Computed values

PET-OMAD-S (machine-learned potential) run on GaAl4N2As3 (R3m) finished: lowest optical-branch frequency at the BZ center (negative for an imaginary mode) = 46.70 1/cm
MACE-MPA-0 (machine-learned potential) run on In2Ti2O7 (C2/m) finished: lowest optical-branch frequency at the BZ center (negative for an imaginary mode) = 105.3 1/cm